* Ba4 Bi1 Zn5 (space group C2/m, #12): optB88-vdW volume per atom 32 Å3/atom
* Pt1 Ru1 (space group P4/mmm, #123): vdW-DF-cx softest optical mode frequency at q = 0 (negative if unstable) 156.1 cm-1
* Pd5 Rh1 V2 (space group I4/mmm, #139): SevenNet-l3i5 (machine-learned potential) volume per atom 15 Å3/atom
* Hf1 Ru2 Sb2 (space group I4/mmm, #139): MS-PBEl E_f 0.0 eV/atom
* AlZr3 (space group P63/mmc): DFT (LDA) average DOS within approximately ±0.2 eV of the Fermi level 0.880 states/eV per atom
* C1 Cr1 (space group Cmcm, #63): DFT-HSE06 average DOS within approximately ±0.2 eV of the Fermi level 0.354 states/eV per atom, average Fermi velocity 4.951 10⁵ m/s
* Cu1 Ga3 Ni2 (space group P-3m1, #164), using the Ni2CuAl3 cell parameters: SCAN calculated band gap E_g 0.0 eV
* ordered Rh2Ga0.5Al0.5Sn (space group Pmmm, #47), using the Co4GaAlSn2 cell parameters: DFT-HSE06 softest optical mode frequency at q = 0 (negative if unstable) -68.99 cm-1